## sandwich of m-phase HfO2(010) between molybdenum (110) slabs (oxygen content raised by 5.6 atoms per nm²), Hf atom (bonded to 6 O at 2.05 to 2.26 Å and 1 N at 2.09 Å; bonded to the added N; 3.2 Å into the monoclinic HfO2(010) from the electrode's outer plane) at N on O's site (1.7 Å into the monoclinic HfO2(010) from the electrode's outer plane) in a stack
LAK ΔSCF on r2SCAN geometries results
remark: atoms' shifts narrowly missed their lab check; one small model of the interface; the shift's zero is unsure by a few tenths of an eV; the frozen core made Hf's shifts 21% too large in test molecules
Hf 4f binding energy minus its mean over atoms 3 to 5.5 Å from the metal in monoclinic HfO2(010) without the defect: -0.82 eV